Q: What does HSE06 give for H on O's site in amorphous HfO2 (remark: this method missed its lab check; a learned potential made the glass)?
A: The standard deviation over sites of the vertical charge transition level above the VBM, charge 0 to +1 is 0.27 eV.

Q: What does HSE06 give for Ca$_\text{Ti}$ in glassy O$_{66.67}$Ti$_{33.33}$ (remark: this method missed its lab check; a learned potential made the glass)?
A: The standard deviation over sites of the vertical charge transition level above the VBM, charge -1 to -2 is 0.28 eV.